Computed values

With rev-vdW-DF2, we obtain for a layer of adsorbed COD on the Ir(100) slab (1.86 nm² cell, cod: 1,5-cyclooctadiene) (remark: not checked against measurements; at best metastable in rev-vdW-DF2; a forced packing, past saturation) a mean adsorption energy per adsorbate (negative if bound) (4.8 per nm²) of 0.65 eV. With rev-vdW-DF2, we obtain for NH₃ adlayer on Al-terminated NiAl(100) (cell cross-section 1.0 nm^2) (remark: not checked against measurements) a mean adsorption energy per adsorbate (negative if bound) (7.0 per nm²) of -0.89 eV and a mean adsorption energy per adsorbate (negative if bound) (8.0 per nm²) of -0.77 eV.